Simulation summary

| formula | symmetry | system | theory | remark | result |
|---|---|---|---|---|---|
| Au3Ag3Al2 | P-62m | neutral O interstitial, 24-atom cell | hybrid DFT (HSE06) | - | density of electronic states g(E) within roughly 0.4 eV on either side of the Fermi level 0.163 states/eV per atom |
| CaTi$_2$O$_4$ | Cmcm, orthorhombic | substitutional Te on the Ti site (TeTi), 1/12 substitution | DFT-PBEsol | - | density of electronic states g(E) within roughly 0.4 eV on either side of the Fermi level 0.372 states/eV per atom |
| Ti$_5$Mo$_3$C$_2$N$_2$ | C2, monoclinic | neutral missing Ti atom (VTi) (site 1 of 4), 36-site supercell | BEEF-vdW | - | density of electronic states g(E) within roughly 0.4 eV on either side of the Fermi level 0.567 states/eV per atom |
| SnSi$_4$CGe$_4$ | I-4m2, tetragonal | substitutional B on the C site (BC), 1/5 substitution | SOGGA | - | density of electronic states g(E) within roughly 0.4 eV on either side of the Fermi level 0.157 states/eV per atom |
| ordered Mg$_{0.6}$Zn$_{0.4}$ | C2/m, monoclinic | substitutional Al on the Zn site (AlZn), 1/12 substitution | hybrid DFT (HSE06) | - | density of electronic states g(E) within roughly 0.4 eV on either side of the Fermi level 0.275 states/eV per atom |
| LaPt2Zn2 | P2/m | Mg substituting for Zn, 1 in 12 | r2SCAN+SOC | - | density of electronic states g(E) within roughly 0.4 eV on either side of the Fermi level 0.461 states/eV per atom |
| Ag$_2$AlTeSe$_4$ | P1, triclinic | substitutional Si on the Al site (SiAl), 1/4 substitution | DFT-PBEsol | - | density of electronic states g(E) within roughly 0.4 eV on either side of the Fermi level 0.348 states/eV per atom |
| FeNi2O4 | Fd-3m | - | DFT (r2SCAN) | - | density of electronic states g(E) within roughly 0.4 eV on either side of the Fermi level 0.406 states/eV per atom; spin polarization near E$_F$ 98.73 %; highest spin moment of any atom 3.821 μB |
| Ti$_2$CSb | R-3m, rhombohedral | neutral O interstitial defect ($\mathrm{O_{i}}$), 28-site supercell | r2SCAN+rVV10 | - | density of electronic states g(E) within roughly 0.4 eV on either side of the Fermi level 0.663 states/eV per atom |
| WPd$_2$ | I4/mmm, tetragonal | substitutional Mo on the W site (MoW), 11.1% Mo-doped | mBEEF | doubtful | density of electronic states g(E) within roughly 0.4 eV on either side of the Fermi level 0.664 states/eV per atom |
| La$_2$Cu$_2$O$_5$ | Pbam, orthorhombic | - | DFT (r2SCAN) | - | density of electronic states g(E) within roughly 0.4 eV on either side of the Fermi level 0.237 states/eV per atom |
| Sr$_3$Mg$_4$Au$_4$ | Immm, orthorhombic | neutral missing Sr atom (VSr) (14-fold site), 33-site supercell | r2SCAN+SOC | - | density of electronic states g(E) within roughly 0.4 eV on either side of the Fermi level 0.431 states/eV per atom |
| Ca$_4$Rh$_4$In$_{15}$Sn | Amm2, orthorhombic | - | DFT (r2SCAN) | - | density of electronic states g(E) within roughly 0.4 eV on either side of the Fermi level 0.221 states/eV per atom |
| Sc$_4$RhPd$_2$Ga | R-3m, rhombohedral | - | DFT (r2SCAN) | - | density of electronic states g(E) within roughly 0.4 eV on either side of the Fermi level 0.552 states/eV per atom |
| TiPt6Sn | P4/mmm | - | DFT (LDA) | - | density of electronic states g(E) within roughly 0.4 eV on either side of the Fermi level 0.462 states/eV per atom |
| FeAl$_2$ | Fd-3m, cubic | neutral Al on the Fe site (AlFe), 24-site supercell | DFT (LDA) | - | density of electronic states g(E) within roughly 0.4 eV on either side of the Fermi level 0.646 states/eV per atom |
| HfMnIr$_2$Co$_2$Al$_2$ | P-4m2, tetragonal | neutral missing Hf atom (VHf), 32-site supercell | N12 | - | density of electronic states g(E) within roughly 0.4 eV on either side of the Fermi level 0.585 states/eV per atom; spin polarization near E$_F$ 18.40 %; net μ$_{spin}$ per cell 19.2 μB; highest spin moment of any atom 3.063 μB |
| TiSi$_2$ | C2/c, monoclinic | - | MS-PBEl | - | density of electronic states g(E) within roughly 0.4 eV on either side of the Fermi level 0.270 states/eV per atom |
| Ir$_7$Zn | Fm-3m, cubic | neutral missing Ir atom (VIr) (next to 10 Ir and 2 Zn), 32-site supercell | r2SCAN+SOC | - | density of electronic states g(E) within roughly 0.4 eV on either side of the Fermi level 0.820 states/eV per atom |
| Sr$_3$LaFe$_4$O$_{12}$ | Im-3m, cubic | neutral N interstitial defect ($\mathrm{N_{i}}$), 40-site supercell | hybrid DFT (HSE06) | - | density of electronic states g(E) within roughly 0.4 eV on either side of the Fermi level 0.049 states/eV per atom; spin polarization near E$_F$ 99.93 %; highest spin moment of any atom 4.002 μB |
| YAg$_9$Bi$_2$ | C2/m, monoclinic | neutral Y on the Ag site (YAg) (site 1 of 3), 36-site supercell | DFT (LDA) | - | density of electronic states g(E) within roughly 0.4 eV on either side of the Fermi level 0.442 states/eV per atom |
| HfRuRhIn | F-43m, cubic | substitutional Al on the In site (AlIn), 1/8 substitution | hybrid DFT (HSE06) | - | density of electronic states g(E) within roughly 0.4 eV on either side of the Fermi level 0.106 states/eV per atom |
| Ni$_6$InGaN | F-43m, cubic | - | LAK | - | density of electronic states g(E) within roughly 0.4 eV on either side of the Fermi level 0.572 states/eV per atom |
| Nb$_2$O$_2$F$_3$ | C2/c, monoclinic | substitutional Cl on the O site (ClO), 1/8 substitution | SOGGA | - | density of electronic states g(E) within roughly 0.4 eV on either side of the Fermi level 0.347 states/eV per atom |
| LuAu$_3$ | Pmmn, orthorhombic | - | DFT-PBEsol | - | density of electronic states g(E) within roughly 0.4 eV on either side of the Fermi level 0.349 states/eV per atom; G$_{Hill}$ 39.79 GPa; aggregate Young's modulus Y (VRH) 108.7 GPa; ν$_{VRH}$ 0.366; speed of sound (longitudinal, polycrystalline) 3.309 km/s; transverse elastic wave velocity in the polycrystal 1.521 km/s |
| Y$_4$SnTe$_4$ | C2/m, monoclinic | substitutional Cd on the Y site (CdY) (next to 1 Sn and 5 Te), 12.5% Cd-doped | DFT-PBEsol | - | density of electronic states g(E) within roughly 0.4 eV on either side of the Fermi level 0.259 states/eV per atom |
| Ru$_6$NiCu$_2$Al$_5$ | P4mm, tetragonal | substitutional Fe on the Ru site (FeRu) (site 3 of 6), 16.7% Fe-doped | MGGAC | doubtful: the cells may be in different spin or electronic states, so their differences needn't come from the stated change | density of electronic states g(E) within roughly 0.4 eV on either side of the Fermi level 0.674 states/eV per atom; net μ$_{spin}$ per cell 5.233 μB |
| Sc$_3$RhZn$_8$ | Cm, monoclinic | neutral missing Sc atom (VSc) (next to 3 Rh, 1 Sc and 12 Zn), 36-site supercell | r2SCAN+SOC | - | density of electronic states g(E) within roughly 0.4 eV on either side of the Fermi level 0.492 states/eV per atom |
| Pt$_7$Cu$_5$ | Pmm2, orthorhombic | - | hybrid DFT (HSE06) | - | density of electronic states g(E) within roughly 0.4 eV on either side of the Fermi level 0.483 states/eV per atom |
| Sc$_6$MnGa$_5$ | Immm, orthorhombic | - | r2SCAN+SOC | - | density of electronic states g(E) within roughly 0.4 eV on either side of the Fermi level 0.369 states/eV per atom |
| MnPt2Cu5 | Pbam | neutral Pt vacancy, 32-atom cell | r2SCAN+rVV10 | - | density of electronic states g(E) within roughly 0.4 eV on either side of the Fermi level 0.305 states/eV per atom; net μ$_{spin}$ per cell 0.057 μB; highest spin moment of any atom 4.120 μB |
| La$_2$Au$_2$Ga | P4/mbm, tetragonal | substitutional Sr on the La site (SrLa), 1/12 substitution | r2SCAN+SOC | - | density of electronic states g(E) within roughly 0.4 eV on either side of the Fermi level 0.648 states/eV per atom |